orthorhombic CoCuPt2NiAl5 in Amm2 / PBEsol+DMFT / largest lasting magnetic moment of any d shell in the paramagnetic regime 0.336 Bohr magnetons / maximum short-time (τ = 0) d-shell moment 1.348 Bohr magnetons / quasiparticle mass enhancement 1.325
tetragonal Mn14FeCo in P4/mmm, Cr_Mn defect (site 1 of 5), 1 out of 28 / PBEsol+DMFT / largest lasting magnetic moment of any d shell in the paramagnetic regime 0.662 Bohr magnetons / maximum short-time (τ = 0) d-shell moment 2.152 Bohr magnetons
trigonal Hf2Pd3In in P-3m1 / PBEsol+DMFT / largest lasting magnetic moment of any d shell in the paramagnetic regime 0.022 Bohr magnetons / maximum short-time (τ = 0) d-shell moment 0.824 Bohr magnetons
tetragonal V2FeNiSn2 (110) surface in I-42d, 6.1 Å thick / PBEsol+DMFT / largest lasting magnetic moment of any d shell in the paramagnetic regime 1.961 Bohr magnetons / maximum short-time (τ = 0) d-shell moment 2.644 Bohr magnetons / quasiparticle mass enhancement 2.042
monoclinic CoNi3Al4 in C2/m, Ga_Co defect, 1 out of 4 / PBEsol+DMFT / largest lasting magnetic moment of any d shell in the paramagnetic regime 0.258 Bohr magnetons / maximum short-time (τ = 0) d-shell moment 1.339 Bohr magnetons
rhombohedral TaIrCoAl in R3m, Cd_Al defect, 1 out of 8 / PBEsol+DMFT / largest lasting magnetic moment of any d shell in the paramagnetic regime 1.555 Bohr magnetons / maximum short-time (τ = 0) d-shell moment 1.874 Bohr magnetons
orthorhombic SrFe2OSe2 in Pmmn / PBEsol+DMFT (remark: not the ground state) / largest lasting magnetic moment of any d shell in the paramagnetic regime 3.788 Bohr magnetons / maximum short-time (τ = 0) d-shell moment 3.821 Bohr magnetons
monoclinic TlNi3O6 (010) surface in C2/m, 16.9 Å thick / PBEsol+DMFT / largest lasting magnetic moment of any d shell in the paramagnetic regime 1.124 Bohr magnetons / maximum short-time (τ = 0) d-shell moment 1.462 Bohr magnetons
CuSbSe in P213 / PBEsol+DMFT / largest lasting magnetic moment of any d shell in the paramagnetic regime 0.006 Bohr magnetons / maximum short-time (τ = 0) d-shell moment 0.408 Bohr magnetons
orthorhombic Hf3Ti2C2N3 in Imm2, Va_Ti× defect (next to 4 C and 2 N), cell size N_atoms = 50 / PBEsol+DMFT / largest lasting magnetic moment of any d shell in the paramagnetic regime 0.082 Bohr magnetons / maximum short-time (τ = 0) d-shell moment 1.455 Bohr magnetons
tetragonal Co3GaAl2 (110) surface in P4/mmm, 4.0 Å thick / PBEsol+DMFT / largest lasting magnetic moment of any d shell in the paramagnetic regime 0.600 Bohr magnetons / maximum short-time (τ = 0) d-shell moment 1.465 Bohr magnetons / quasiparticle mass enhancement 2.110
monoclinic FeCo2NiB4 in Pm, Al_Fe defect, 1 out of 4 / PBEsol+DMFT / largest lasting magnetic moment of any d shell in the paramagnetic regime 0.285 Bohr magnetons / maximum short-time (τ = 0) d-shell moment 1.736 Bohr magnetons
bcc Au, Cr_Au defect, Cr doping level: 3.12% / PBEsol+DMFT / largest lasting magnetic moment of any d shell in the paramagnetic regime 4.416 Bohr magnetons / maximum short-time (τ = 0) d-shell moment 4.487 Bohr magnetons
tetragonal CrTi2ZrN4 in P4/mmm, Hf_Zr defect, 1 out of 4 / PBEsol+DMFT / largest lasting magnetic moment of any d shell in the paramagnetic regime 2.665 Bohr magnetons / maximum short-time (τ = 0) d-shell moment 3.039 Bohr magnetons
D03 Mn3Si, Cd_Mn defect (next to 4 Mn and 4 Si), 1 out of 24 / PBEsol+DMFT / largest lasting magnetic moment of any d shell in the paramagnetic regime 2.295 Bohr magnetons / maximum short-time (τ = 0) d-shell moment 2.744 Bohr magnetons
Zr3Fe in P4/mmm, (110) surface, 6.8 Å film / PBEsol+DMFT / largest lasting magnetic moment of any d shell in the paramagnetic regime 0.496 Bohr magnetons / maximum short-time (τ = 0) d-shell moment 1.831 Bohr magnetons / quasiparticle mass enhancement 1.231
tetragonal V3CrPt4 in I4/mmm / PBEsol+DMFT / largest lasting magnetic moment of any d shell in the paramagnetic regime 1.152 Bohr magnetons / maximum short-time (τ = 0) d-shell moment 2.388 Bohr magnetons / quasiparticle mass enhancement 1.745
MnFe2PtNi12 in I4/mmm, neutral Pt-on-Fe antisite, 32-atom cell / PBEsol+DMFT / largest lasting magnetic moment of any d shell in the paramagnetic regime 3.713 Bohr magnetons / maximum short-time (τ = 0) d-shell moment 3.835 Bohr magnetons
FeAsO4 in Pmn21 / PBEsol+DMFT (remark: not the ground state) / largest lasting magnetic moment of any d shell in the paramagnetic regime 4.715 Bohr magnetons / maximum short-time (τ = 0) d-shell moment 4.742 Bohr magnetons
tetragonal Co2AlSi in P4/mmm / PBEsol+DMFT / largest lasting magnetic moment of any d shell in the paramagnetic regime 0.143 Bohr magnetons / maximum short-time (τ = 0) d-shell moment 1.315 Bohr magnetons / quasiparticle mass enhancement 1.324
rhombohedral RhCoPt2 (11-20) surface in R-3m, 5.4 Å thick / PBEsol+DMFT / largest lasting magnetic moment of any d shell in the paramagnetic regime 1.628 Bohr magnetons / maximum short-time (τ = 0) d-shell moment 1.928 Bohr magnetons / quasiparticle mass enhancement 2.900
TaNb4VN6 in R3 / PBEsol+DMFT / largest lasting magnetic moment of any d shell in the paramagnetic regime 0.139 Bohr magnetons / maximum short-time (τ = 0) d-shell moment 1.671 Bohr magnetons
FeZnSn2O6 in R3, neutral O vacancy (site 1 of 2), 40-atom cell / PBEsol+DMFT / largest lasting magnetic moment of any d shell in the paramagnetic regime 3.866 Bohr magnetons / maximum short-time (τ = 0) d-shell moment 3.884 Bohr magnetons
D03 Fe3Ga, Al_Ga defect, 1 out of 8 / PBEsol+DMFT / largest lasting magnetic moment of any d shell in the paramagnetic regime 2.363 Bohr magnetons / maximum short-time (τ = 0) d-shell moment 2.640 Bohr magnetons